formula	space group	case	method	remark	result
rutile SnO2, clean (110) surface	-	ordered monolayer of the carboxylic acid C3H6O2 (R-COOH → RCOO* + H*, R = ethyl, H* on a surface anion)	BEEF-vdW on rev-vdW-DF2 geometries	this kind of calculation missed its lab check; sensitive to the slab's thickness; at one density or more, not every molecule is bonded to the surface; at one density or more, protons moved, so the layer isn't quite the equation's product	packing density with the lowest energy per molecule among 2.33, 3.11 and 4.66 2.33 molecules/nm²
cubic RuSi	Pm-3m, no. 221	rhenium in an interstitial position (Re(i))	r2SCAN meta-GGA	not checked against measurements; it pushes an atom of Ru off its site	dissolution energy of Re, referenced to bulk Re 7.79 eV
Si substituting for Hf in amorphous Hf41Si11N48	-	mean across local environments, one per site	RPBE on r2SCAN geometries	not checked against measurements; a learned potential made the glass; some hops don't start from their lowest state; sites were chosen for an easy hop of the host's atom	activation barrier for a jump into an adjacent vacant Hf site 0.74 eV
F/ZrN(100) with 2.4 F atoms nm⁻² adsorbed on the originally clean surface	-	reaction 1/2 F2(g) → F(surface), in-plane supercell area: 0.84 nm2	r2SCAN+rVV10	not checked against measurements	average ΔE of reaction over the coverage range from zero to the present coverage -5.24 eV; average ΔE of reaction over the coverage range from 1.2 per nm² to the present coverage -5.21 eV
a single Mn adatom at a B step (with a triangular microfacet) of Re(0001)	-	-	transition-state theory on r2SCAN+rVV10	this method missed its lab check on barriers; only a scale, as the barrier is under 3 kT	on-terrace surface-diffusion hopping rate per path at 250 °C 1.5e+11 s⁻¹; on-terrace surface-diffusion hopping rate per path at 400 °C 2.6e+11 s⁻¹
aqueous cleavage of the Sn-O bond of Sn(CH3)(OH)2-OSn(OH)2CH3 (a cluster model of a tin-oxo resist) by HF with H3O⁺	-	1 M pre-complexed etchant, +3 explicit H2O, new metal-ligand bond forms first	ωB97M-V/SMD//B3LYP-D4	this method missed its lab check; the vibrations don't confirm a saddle; includes the metal's uptake of water; the metal may hold too few waters; forms with a further bridge, which can be much lower, were left out	ΔE_elec of TS1 (Sn–F formation, H transfer) vs. separated reactants -123.8 kJ/mol
amorphous ternary oxide containing indium and gallium in a mole ratio of 1 to 5	-	O atom (bonded to 3 Ga at 1.86 to 1.91 Å), pristine structure from quench run 5	r2SCAN meta-GGA	such values missed their lab check; a learned potential made the glass	C_Q (e²qQ/h) of ¹⁷O 5.53 MHz; quadrupole asymmetry parameter η 0.43
hydroxyl-covered monoclinic HfO2(-111) with OH densities of 2.3 nm⁻² (terminal) and 2.3 nm⁻² (bridging)	-	W atom (in Cl4W; bonded to 4 Cl, and to 2 O of the surface) of the adsorbed product of the step O-H* + WCl5 → O-WCl4* + HCl, adsorption density 0.76 nm⁻²	r2SCAN ΔSCF on r2SCAN+rVV10 geometries	its lab check passed, but had no case like this; its calibration, in a metal, may not carry over; the product may have lower forms; about the mean of a spin-split line; less sure for a transition metal in a compound	W 4f7/2 binding energy (referenced to the vacuum level of the adsorbate-free surface, calibrated to one measured line) 39.61 eV
Si(001)/SiO2/HfO2 stack	-	O atom (bonded to 4 Hf at 2.09 to 2.51 Å; 4.2 Å from the defect's centre; 3.6 Å into the amorphous HfO2 from the SiO2/HfO2 interface nearest the channel's upper face) at an O vacancy (charge +2; 4.5 Å into the amorphous HfO2 from the SiO2/HfO2 interface nearest the channel's upper face) in a stack	HSE06 hybrid DFT	one small model of the interface; includes a wider rearrangement of the stack	IAO atomic charge of oxygen in the electronic ground state -0.79 e
C-substituted InP (F-43m, 1.56% C occupancy on the In site, 3.1×10²⁰ cm⁻³)	-	dopants neutral and periodically arranged, cell fixed at undoped r2SCAN+rVV10, Wyckoff site symmetry 3m, no SOC	TASK on r2SCAN geometries	not checked against measurements; another form is close in energy, and other methods may prefer it	theoretical average energy above Ev of the dopant-induced gap band in the minority-spin channel 1.36 eV; theoretical lower edge of the spin-down (minority) in-gap impurity band relative to EV 1.26 eV; theoretical upper edge of the minority-spin impurity band in the gap, measured from the valence band maximum 1.40 eV; occupied fraction of the minority-spin impurity band in the gap 0.0 %; projection of the spin-down (minority) in-gap impurity band onto the C atom 29 %; weight of the minority-spin in-gap impurity band on the neighbors of C 16 %
NiSi	Pnma	free-standing 1.28 nm thick (100) film, 20 atomic layers, both faces Si-terminated and cut 0.87 Å above the next Ni layer, with 5.4 F atoms/nm² adsorbed in an ordered layer on the top face	r2SCAN meta-GGA	-	DOS at EF per conductor atom 0.469 states/(eV atom)
adlayer of dmap on Al-terminated NiAl(100)	-	1.0 nm² cell, dmap: 1-dimethylamino-2-propoxide	RPBE//rev-vdW-DF2	not checked against measurements	adsorbate formation energy, averaged over the adlayer at 1.0/nm², with respect to CH4(g), H2O(g), NH3(g) and H2(g) 4.29 eV; adsorbate formation energy, averaged over the adlayer at 2.0/nm², with respect to CH4(g), H2O(g), NH3(g) and H2(g) 4.64 eV; adsorbate formation energy, averaged over the adlayer at 3.0/nm², with respect to CH4(g), H2O(g), NH3(g) and H2(g) 5.05 eV; adsorbate formation energy, averaged over the adlayer at 4.0/nm², with respect to CH4(g), H2O(g), NH3(g) and H2(g) 5.06 eV
anatase TiO2 with 4 V for Ti and 1 Ti vacancy in 16 formula units	-	lowest arrangement found, stress-free, space group C2, the ideal anatase cell's axes a ≤ b	DFT-LDA	the same calculation in PBEsol on the r2SCAN+rVV10 structure missed its lab check	high-frequency dielectric constant along a 6.99; ε^∞_bb 6.99; high-frequency dielectric constant along c 6.33
Sn-substituted Pca2₁ Hf0.5Zr0.5O2, 6.25% of cation sites	-	film orientation (001), biaxial strain 0%, one Hf15Zr15Sn2O64 SQS, switching path: uniform, via tetragonal	r2SCAN+rVV10	-	mean distance moved by the anions relative to the cations 0.561 angstrom; effective charge per anion over the polarisation reversal path -1.95 e
wurtzite GaN	P63mc, no. 186	defect pair of beryllium replacing gallium and zinc replacing gallium (BeGa–ZnGa), spin magnetic moments of 1 and 0 μB in charge states +1 and 0, respectively	r2SCAN meta-GGA	one charge is never the lowest (negative U); such values missed their lab check	effective vibrational energy ħΩ of the charge +1 state along the +1/0 configuration coordinate 48 meV; reorganization energy in charge state 0, from the optimized geometry of charge state +1 1.03 eV; Huang–Rhys factor in charge state 0, starting from the geometry of charge state +1 23; effective vibrational energy ħΩ of the charge 0 state along the +1/0 configuration coordinate 40 meV; PL band width W(0 K) for electron capture by the +1 state 0.55 eV
monoclinic ZrO2	-	defect pair of carbon replacing oxygen and carbon replacing oxygen (CO–CO), charge +1, spin 1/2, on the O site with 3 Zr at a mean 2.09 Å and the O site with 3 Zr at a mean 2.09 Å, about C1 symmetry, nucleus: Zr with 5 O at 2.09 to 2.20 Å and 2 C at 2.24 to 2.33 Å, 2.33 Å from the atom with the most spin	DD-PBE0 on HSE06 geometries	not checked against measurements	⁹¹Zr nuclear quadrupole coupling constant (NQCC) 32.7 MHz
clean (100) facet of TiN	-	ordered monolayer of the carboxylic acid C12H25NO2 (R-COOH → RCOO* + ½ H2, R = 11-aminoundecyl), 2-molecule cell, 3.2 molecules/nm²	BEEF-vdW on rev-vdW-DF2 geometries	this kind of calculation missed its lab check; such changes were mostly too negative	ΔWF upon coating 0.44 eV
hexagonal NbSi2	P6222, no. 180	free-standing (10-11) slab, 0.78 nm thick,, 20 atomic layers, symmetric Si termination, as-cut d12 = 0.67 Å to the subsurface Si layer, T = 300 K, I ∥ [11-2-3]	PBEsol on rescaled r2SCAN geometries	not checked against measurements; partly reconstructed from the ideal cut	ballistic conductance divided by width (Gb/W) 1.86 G₀/nm; conductance per unit cross-section in the ballistic limit 0.185 ×10¹⁵ S/m²; ballistic conductance per unit area relative to bulk 0.490; (σ/τ)/(σ/τ)_bulk at equal constant τ 0.215
SiH2Cl/IrSi(011) (b < a < c setting, Si-terminated) with 19.1 Ir/nm² preadsorbed	-	periodic surface cell of 1.57 square nanometres	optB88-vdW//rev-vdW-DF2	the same calculation in rev-vdW-DF2 missed its lab check on clean surfaces; an adsorbed state may be short-lived	formation energy taking SiH4(g), HCl(g) and H2(g) as reference states -2.67 eV; adsorption energy relative to that on the clean surface (positive = destabilized) -0.35 eV
O interstitial defect near the Al2O3–Al0.25Ga0.75N(0001) interface	-	4.8 Å into the Al0.25Ga0.75N from interface 1, the Ga face, (0001), of Al0.25Ga0.75N against Al2O3, bonded to 2 Al + 2 Ga at charge +2, bonded to 3 Al at charge -2	HISS	one site in one model; a metastable level in HSE06; includes a wider rearrangement of the stack; the defect moves or rebonds away from this site; the same calculation in HSE06 missed its lab check	+2/+1 trap level above the Al0.25Ga0.75N valence band edge 1.81 eV; +1/0 trap level above the Al0.25Ga0.75N valence band edge 1.39 eV; 0/-1 trap level above the Al0.25Ga0.75N valence band edge 4.20 eV; -1/-2 trap level above the Al0.25Ga0.75N valence band edge 2.98 eV
a-InGaZnO (In:Ga:Zn = 2:3:1)	-	O atom (bonded to 2 Ga and 1 Zn; 3.11 Å from the defect) at interstitial H (charge +1; as a hydroxyl; nearest metals Ga at 2.3 Å, Zn at 2.5 Å, In at 2.6 Å, Ga at 3.0 Å and In at 3.2 Å)	r2SCAN meta-GGA	such values missed their lab check; a learned potential made the glass	C_Q (e²qQ/h) of ¹⁷O 4.67 MHz; quadrupole asymmetry parameter η 0.42
(111)-oriented polar orthorhombic Hf0.5Zr0.5O2 (space group Pca2_1) between short-circuited (0001)-oriented ruthenium electrodes	-	6 cation planes thick, ordered alloy, hcp Ru strained to fit the film, abrupt single-domain model, polarization relative to cubic fluorite, Ta replacing the metal in the top electrode's first plane, P pointing away from the top interface	HSE06 band edges on the r2SCAN+rVV10 line-up	this method missed its lab check; an electrode reconstructed	n-type Schottky barrier with polarisation pointing away from the interface 1.69 eV; electron Schottky barrier height with polarization pointing toward the interface 2.45 eV; depth of the valence-band maximum below the electrode Fermi level (P away from the interface) 4.05 eV; hole Schottky barrier height with polarization pointing toward the interface 3.28 eV
clean (001) surface of GaAs in the c(4×4)α reconstruction	-	reaction Si2H6(g) → SiH3* + SiH3* (dissociative adsorption; SiH3 goes to the Ga atom and SiH3 to the As atom) at the two atoms of one dimer (bare Ga and bare As), central member of a block of dimers, supercell area 1.28 nm²	RPBE//r2SCAN+rVV10	r2SCAN+rVV10 missed its lab check on barriers	ΔE‡ (from the adsorbed state) 1.07 eV; TS energy vs. separated reactants 1.34 eV; energy barrier of the reverse step 1.49 eV; overall activation energy, largest rise from any state to a later one 1.34 eV
Si2N2O	Cmc21	F on O's site next to P on Si's site, charge -2, C1 symmetry, atom: the defect's F, with 1 Si as neighbours	HSE06 at r2SCAN's lattice	-	largest wavenumber from the one-atom partial Hessian (rest of the lattice frozen) 735 cm-1